r2SCAN+rVV10 predicts that C12H24S4 in P2_1, monoclinic has a calculated least direct gap of 4.41 eV.
HSE06 hybrid DFT gives the rubidium telluride Rb5Te3 in I4/m, tetragonal a calculated least direct gap of 1.18 eV, a calculated band gap with spin-orbit coupling of 0.92 eV and a calculated least direct gap with spin-orbit coupling of 1.05 eV.
HSE06 hybrid DFT gives C8H14O4 in P1 a calculated least direct gap of 6.98 eV and a calculated band gap with spin-orbit coupling of 6.88 eV.
HSE06 hybrid DFT predicts that K2Pr4O2Cl9 in P21/m (remark: 4f levels left out) has a calculated least direct gap of 1.14 eV.
r2SCAN+rVV10 predicts that C16H20N8O8Zn in P-1, triclinic has a calculated least direct gap of 3.29 eV.
HSE06 hybrid DFT predicts that Co2Se2BrCl in Pmm2, orthorhombic has a calculated least direct gap of 0.61 eV.
r2SCAN+rVV10 gives Mg(NH3)2Cl2 in Imma, orthorhombic a calculated least direct gap of 5.53 eV.
HSE06 hybrid DFT predicts that the barium arsenide Ba3As2 in R-3c, rhombohedral has a calculated least direct gap of 1.43 eV and a calculated band gap with spin-orbit coupling of 1.30 eV.